LDA run on Ca3 Ga3 Ni1 [P-1, #2] finished: average DOS within approximately ±0.4 eV of the Fermi level = 0.672 states/eV per atom
GGA-PBEsol run on Ta5Mo3 [I4mm] finished: average DOS within approximately ±0.4 eV of the Fermi level = 0.870 states/eV per atom
GGA-PBEsol run on Al6 Se5 Te1, two-dimensional (2D) nanosheet finished: computed E_gap = 1.88 eV
SCAN run on RuO2 [P42/mnm], Zr substituting for Ru, 12.5% Zr finished: average DOS within approximately ±0.4 eV of the Fermi level = 0.575 states/eV per atom
GGA-PBEsol run on Cu3 Nb2 O8 [P-1, #2], Co atom occupying a Nb lattice site, on 1 of 4 sublattice sites (remark: not the ground state) finished: average DOS within approximately ±0.4 eV of the Fermi level = 0.421 states/eV per atom, near-E_F spin polarization = -15.54 %, total magnetic moment per cell = 2.1 μB, maximum site-projected spin moment = 0.730 μB
r²SCAN run on Al3 Cu1 Nb2(10-10) surface [P6_3/mmc, #194], 8.8 Å thick layer finished: average DOS within approximately ±0.2 eV of the Fermi level = 0.567 states/eV per atom
HSE run on Cd3 Hg1 Se6 Zn2 [Cm, #8], neutral Se vacancy (next to 2 Cd, 1 Hg and 1 Zn), relative to the pure elements, supercell of 36 atoms finished: formation energy = 2.15 eV
PET-MAD-S 1.6 (machine-learned potential) run on Ti4Mo3 [Cm], (010) surface, 4.7 Å film finished: surface energy σ = 2.64 J m⁻²
AM05 run on Au1 Ga1 Mg6(100) surface [I4/mmm, #139], 7.4 Å thick layer finished: average DOS within approximately ±0.2 eV of the Fermi level = 0.367 states/eV per atom
GGA-PBEsol run on C8 Mo1 Si7 [I-4m2, #119], B atom occupying a Si lattice site (site 1 of 2), on 1 of 14 sublattice sites finished: average DOS within approximately ±0.4 eV of the Fermi level = 0.195 states/eV per atom, near-E_F spin polarization = 4.18 %, total magnetic moment per cell = 2.317 μB, maximum site-projected spin moment = 0.574 μB
HSE run on Ba1 F6 In1 V1 [P3m1, #156], neutral interstitial vanadium, supercell of 27 atoms finished: computed maximum gap around the Fermi energy = 1.831 eV, computed HOMO-LUMO gap = 0.164 eV, total magnetic moment per cell = 11 μB, maximum site-projected spin moment = 2.332 μB
r2SCAN+rVV10 run on La1 Mn1 O1 Te2 [C2/m, #12] (remark: not the ground state; doubtful: the average over energy may be far from the value at the Fermi level itself, and can even change the other way) finished: near-E_F spin polarization = 70.30 %